Computed values

Formula & Space group & Case & Theory & Remark & Theoretical direct gap E$_g$,dir [eV] \\
\hline
MgGaAlO$_4$ & Imma & - & DD-r2SCANH & - & 7.632 \\
Cs2KTlCl6 & Fm-3m & - & rMGGAC & - & 3.552 \\
Ga$_2$Al$_3$P$_3$Sb$_2$ & R3m & same cell size and shape as Ga$_2$Al$_3$P$_3$As$_2$ & DFT (r2SCAN) & doubtful: the gap is so narrow that the bands may be crossed or inverted & 0.411 \\
Na$_3$InI$_2$Cl$_4$ & P$\bar{1}$ & (001)-plane biaxial strain: +3% & DD-r2SCANH & - & 4.713 \\
InGaAlBAs$_4$ & I$\bar{4}$ & - & hybrid DFT (HSE06) & - & 1.652 \\
Mg$_3$CdHg$_2$Se$_6$ & C2/m & - & DSH & - & 2.546 \\
CaTlO$_6$Br & P312 & - & DFT-PBEsol & - & 0.900 \\
YSbV$_2$O$_8$ & I$\bar{4}$m2 & - & DFT-PBEsol & - & 2.473 \\